Calculations on Hf2Si (space group Pnma) with r2SCAN yield an average Bader volume per Hf atom of 16.5 Å3 and an average Bader volume per Si atom of 22.6 Å3.
Calculations on Y2RhIr4B4 (space group Fmmm) with r2SCAN yield an average Bader volume per Y atom of 14.3 Å3, an average Bader volume per Rh atom of 17.1 Å3, an average Bader volume per Ir atom of 18.2 Å3 and an average Bader volume per B atom of 8.0 Å3.
Calculations on TaCuZnGa (space group Pmmm) with r2SCAN yield an average Bader volume per Ta atom of 15.2 Å3, an average Bader volume per Cu atom of 13.7 Å3, an average Bader volume per Zn atom of 13.5 Å3 and an average Bader volume per Ga atom of 15.1 Å3.
With r2SCAN, we obtain for Ca6N3H2I (space group P-3m1) an average Bader volume per Ca atom of 13.9 Å3, an average Bader volume per N atom of 21.4 Å3, an average Bader volume per H atom of 16.5 Å3 and an average Bader volume per I atom of 37.7 Å3.
Calculations on YScNi2Ga2 (space group P-3m1) with r2SCAN yield an average Bader volume per Y atom of 15.9 Å3, an average Bader volume per Sc atom of 10.5 Å3, an average Bader volume per Ni atom of 18.4 Å3 and an average Bader volume per Ga atom of 19.4 Å3.
With r2SCAN+rVV10, we obtain for Rb2CuAuBr2Cl4 (space group I4/mmm) an average Bader volume per Rb atom of 28.4 Å3, an average Bader volume per Cu atom of 11.9 Å3, an average Bader volume per Au atom of 18.8 Å3, an average Bader volume per Br atom of 34.3 Å3 and an average Bader volume per Cl atom of 28.5 Å3.
Calculations on Ba6As2N (space group P2_1/c) with r2SCAN+rVV10 yield an average Bader volume per Ba atom of 36.2 Å3, an average Bader volume per As atom of 45.5 Å3 and an average Bader volume per N atom of 19.5 Å3.
Calculations on Ca2BiInO6 (space group R-3) with r2SCAN yield an average Bader volume per Ca atom of 12.4 Å3, an average Bader volume per Bi atom of 12.3 Å3, an average Bader volume per In atom of 11.7 Å3 and an average Bader volume per O atom of 14.6 Å3.
With r2SCAN+rVV10, we obtain for CuGaTeSe (space group Cc) an average Bader volume per Cu atom of 15.9 Å3, an average Bader volume per Ga atom of 16.4 Å3, an average Bader volume per Te atom of 35.3 Å3 and an average Bader volume per Se atom of 28.9 Å3.
With r2SCAN, we obtain for SrCaZnSn (space group F-43m) an average Bader volume per Sr atom of 20.6 Å3, an average Bader volume per Ca atom of 16.2 Å3, an average Bader volume per Zn atom of 31.6 Å3 and an average Bader volume per Sn atom of 48.0 Å3.
With r2SCAN+U, we obtain for Cs3CrF6 (space group C2/m) an average Bader volume per Cs atom of 35.0 Å3, an average Bader volume per Cr atom of 7.5 Å3 and an average Bader volume per F atom of 16.0 Å3.
With r2SCAN, we obtain for Cu2InSi (space group P2_1/m) an average Bader volume per Cu atom of 13.6 Å3, an average Bader volume per In atom of 19.8 Å3 and an average Bader volume per Si atom of 15.6 Å3.
With r2SCAN, we obtain for Ba4SrAg5 (space group P4/mmm) an average Bader volume per Ba atom of 30.2 Å3, an average Bader volume per Sr atom of 21.6 Å3 and an average Bader volume per Ag atom of 37.7 Å3.
With r2SCAN, we obtain for YPd4Sn3 (space group Pm) an average Bader volume per Y atom of 14.9 Å3, an average Bader volume per Pd atom of 19.9 Å3 and an average Bader volume per Sn atom of 20.3 Å3.
Calculations on BaCr2Se4 (space group Pmmn) with r2SCAN+rVV10 yield an average Bader volume per Ba atom of 29.8 Å3, an average Bader volume per Cr atom of 10.7 Å3 and an average Bader volume per Se atom of 32.0 Å3.
Calculations on Cs2Pd2NpTe4 (space group C2/m) with r2SCAN+rVV10 yield an average Bader volume per Cs atom of 38.4 Å3, an average Bader volume per Pd atom of 21.7 Å3, an average Bader volume per Np atom of 22.3 Å3 and an average Bader volume per Te atom of 39.6 Å3.
Calculations on Rb2KHg2F7 (space group I4/mmm) with r2SCAN yield an average Bader volume per Rb atom of 27.1 Å3, an average Bader volume per K atom of 22.1 Å3, an average Bader volume per Hg atom of 17.3 Å3 and an average Bader volume per F atom of 16.9 Å3.
Calculations on V4W2Al3C3 (space group C2/c) with r2SCAN yield an average Bader volume per V atom of 10.0 Å3, an average Bader volume per W atom of 17.8 Å3, an average Bader volume per Al atom of 14.3 Å3 and an average Bader volume per C atom of 9.8 Å3.
With r2SCAN, we obtain for Rh2Pd4Pt5 (space group C2/m) an average Bader volume per Rh atom of 13.9 Å3, an average Bader volume per Pd atom of 14.1 Å3 and an average Bader volume per Pt atom of 16.1 Å3.
With r2SCAN, we obtain for ScZrCSe (space group P6_3mc) an average Bader volume per Sc atom of 10.2 Å3, an average Bader volume per Zr atom of 12.9 Å3, an average Bader volume per C atom of 17.2 Å3 and an average Bader volume per Se atom of 25.2 Å3.
With r2SCAN, we obtain for TiIr3Ga2 (space group P4/mmm) an average Bader volume per Ti atom of 9.0 Å3, an average Bader volume per Ir atom of 18.9 Å3 and an average Bader volume per Ga atom of 9.8 Å3.
Calculations on PtCuGa2 (space group P-1) with r2SCAN yield an average Bader volume per Pt atom of 21.3 Å3, an average Bader volume per Cu atom of 13.0 Å3 and an average Bader volume per Ga atom of 13.6 Å3.
With r2SCAN, we obtain for CaMg2Zn3 (space group P6_3/mmc) an average Bader volume per Ca atom of 14.5 Å3, an average Bader volume per Mg atom of 8.4 Å3 and an average Bader volume per Zn atom of 29.5 Å3.
Calculations on Ag4Cl6F (space group C2) with r2SCAN+rVV10 yield an average Bader volume per Ag atom of 19.1 Å3, an average Bader volume per Cl atom of 27.2 Å3 and an average Bader volume per F atom of 14.3 Å3.